Calculations on an Ag4Ba3La(110) slab (P4/mmm) (8.3 Å film) with optB88-vdW (remark: doubtful: it includes the strain energy of another functional's geometry) yield a surface energy σ of 0.76 J/m2. Calculations on a magnesium sesquicarbide(010) slab (C2/m) (14.0 Å film) with LDA yield an electron affinity (EA) of 2.83 eV. Calculations on an Al5Ni2RuTi2(110) slab (P4/mmm) (4.1 Å film) with r²SCAN yield a calculated electronic band gap of 0.00 eV. Calculations on a bismuth substitutional on lead in 4H-lead diiodide (25% Bi) with r²SCAN+D3(BJ) (remark: doubtful: the moment doesn't fit the electron count, so bands are partly filled on this k-mesh) yield a net spin magnetic moment per cell of 0.609 Bohr magnetons and a max. atomic spin moment ms of 0.251 Bohr magnetons. With PBEsol, we obtain for a copper substitutional on magnesium (site 2 of 5) in Mg15Sb (P-6m2) (1 in 45) a ΔE_sub of 0.32 eV. Calculations on a neutral nitrogen monovacancy in B3Ba4N6Sr (Im-3m) (28-atom cell, from the pure elements) with SCAN+rVV10 (remark: doubtful: it includes the strain energy of another functional's geometry) yield a formation energy E_f of 4.19 eV. With r²SCAN, we obtain for IrAgBi2O8 (P2/m) a cell parameter a of 4.753 Å, a cell length b of 6.964 Å and a cell length c of 4.788 Å. With r²SCAN, we obtain for Cu4Ni (I4/m) an enthalpy of formation of 0.02 eV atom⁻¹. With PBEsol, we obtain for Ge substituting for C in Ni6In2C (P4/mmm) (1 in 4) a density of states within about 0.4 eV of the Fermi energy of 0.722 states/eV per atom. With r²SCAN+SOC, we obtain for a neutral thallium monovacancy in SiTe4Tl2Zn (I-42m) (32-atom cell) a calculated width of the largest electronic gap close to EF of 1.070 eV and a calculated occupied-unoccupied gap of 0.000 eV. With r²SCAN, we obtain for C15 TiCo2 (Fd-3m) a density of states within about 0.4 eV of the Fermi energy of 1.320 states/eV per atom. Calculations on an antimony substitutional on bismuth in rhombohedral AlBiO3 (R3c) (25% Sb) with HSE06 yield a cell parameter a of 5.377 Å, a cell length c of 13.50 Å, an average distance from the dopant site to its 6 nearest neighbors of 2.415 Å and a per-atom volume change ΔV/V0 of 1.305 %. Calculations on a copper substitutional on cadmium (site 2 of 2) in Cd2HgMg3S6 (Cm) (1 in 6) with r²SCAN yield a net spin magnetic moment per cell of 1 Bohr magnetons and a max. atomic spin moment ms of 0.450 Bohr magnetons. With r²SCAN, we obtain for Al substituting for Sn in SnSi7 (P21/m) (12.5% Al) a density of states within about 0.4 eV of the Fermi energy of 0.117 states/eV per atom. With HSE06, we obtain for the (001) surface of Ta3Ga2N (P4132) (3.5 Å film) a density of states within about 0.2 eV of the Fermi energy of 0.430 states/eV per atom. With r²SCAN, we obtain for an O3RuV(010) slab (P-1) (16.9 Å film) (remark: doubtful) a density of states within about 0.2 eV of the Fermi energy of 0.327 states/eV per atom, a spin polarisation near the Fermi level of 88.91 % and a max. atomic spin moment ms of 1.409 Bohr magnetons.